According to r2SCAN, vacancy-mediated nickel diffusion in Ti (titanium) [P6_3/mmc] (replacing titanium, with a titanium-site vacancy as its partner) has a μ(Ni) at the transition state of 0.24 μB, a V_rel (saddle point) of -12.4 Å^3 and a shortest Ni-Ti interatomic distance at the saddle point of 2.32 Å.